Calculated properties

Within DFT (PBE), the (010) surface of beta-Ga2Se3 (space group Cc) (12.0 Å film) is found to have a γ_surf of 0.30 J/m^2.

The (111) surface of NiAg3 (space group Pm-3m) (6.9 Å film) was studied in EAM (force field), where its γ_surf equals 1.01 J/m^2.

Within PET-OMAD-S (machine-learned potential), ordered In0.2Ga0.8P (1 0 0) (space group Imm2, no. 44) (film thickness 5.9 Å) is found to have a γ_surf of 0.86 J/m^2.

Within SevenNet-l3i5 (machine-learned potential), ordered PtGe0.5Si0.5 (1 0 0) (space group Pmn21, no. 31) (film thickness 5.4 Å) is found to have a γ_surf of 1.14 J/m^2.

CaCd3 (1 1 1) (space group Pm-3m, no. 221) (film thickness 5.3 Å) was studied in DFT (PBEsol), where its γ_surf equals 0.62 J/m^2.

Within r²SCAN+rVV10, the (100) surface of NaFeAs (space group P4/nmm) (9.8 Å film) (remark: doubtful: it includes the strain energy of another functional's geometry) is found to have a γ_surf of 1.27 J/m^2.

Within DFT (PBE), Ga3P2As (1 0 0) (space group I-4m2, no. 119) (film thickness 3.9 Å) (remark: doubtful: it includes the strain energy of another functional's geometry) is found to have a γ_surf of 0.56 J/m^2.

Hf4ZnSn (0 1 0) (space group C2/m, no. 12) (film thickness 5.4 Å) was studied in DFT (LDA), where its γ_surf equals 2.28 J/m^2.